Computed values

HSE06 on r2SCAN geometries predicts that tin-doped 3C-SiC (F-43m) with [Sn_Si] = 7.6×10²⁰ cm⁻³ (1.56% of that sublattice) (periodic neutral impurities, r2SCAN lattice of the undoped host, spin-orbit coupling neglected) (remark: not checked against measurements) has a folding-corrected conduction band slope dE/dk relative to the undoped band's, at the energy one electron per dopant would fill up to of 0.99, a Bloch spectral weight of the unfolded CB where E_F would lie if each dopant donated one electron of 99 %, a Sn character of the conduction band at the Fermi level corresponding to one electron per dopant of 1.8 % and a wavefunction weight of the undoped conduction band on the replaced atom, at the nominal Fermi level for one electron per impurity atom of 1.1 %.
one-shot HSE06 on r2SCAN+rVV10 orbitals and geometries gives a free-standing (010) film of 6 cation layers cut from polar orthorhombic (Pca21) HfO2 (polar axis c, at +1.5% biaxial strain, bare) (remark: not checked against measurements; it may have no barrier to the lower form; only metastable; the k-mesh can miss a band edge) a χ (bulk CBM, two-surface average) of 2.54 eV.
r2SCAN (VASP) gives Si-site Ga at the (111) ESF in Si [Fd3̄m, no. 227] (net charge -1 e) a Bader charge of Ga at the site nearest the fault plane of 0.1 e, a minimum Ga–Si separation for the site nearest the fault plane of 2.374 Å, a Ga off-site displacement (site nearest the fault plane) of 0.00 Å, a QTAIM charge of Ga at a site remote from the fault of 0.1 e, a shortest nearest-neighbour distance d(Ga–Si) at a site remote from the fault of 2.376 Å and an off-site shift Δr(Ga) at a site remote from the fault of 0.00 Å.
transition-state theory with Eckart tunneling on PBE0-D3(BJ)//ωB97X-D3(BJ) gives the gas-phase silylation reaction WCl₅ + SiH₄ → W(SiH₃)Cl₄ + HCl (remark: not checked against measurements; strong spin-orbit coupling is left out) a log10 k at 100 °C (high-pressure limit, k in cm³ molecule⁻¹ s⁻¹) of -26.3, a log10 k at 200 °C (high-pressure limit, k in cm³ molecule⁻¹ s⁻¹) of -23.4, a log10 k at 300 °C (high-pressure limit, k in cm³ molecule⁻¹ s⁻¹) of -21.5 and a log10 k at 400 °C (high-pressure limit, k in cm³ molecule⁻¹ s⁻¹) of -20.1.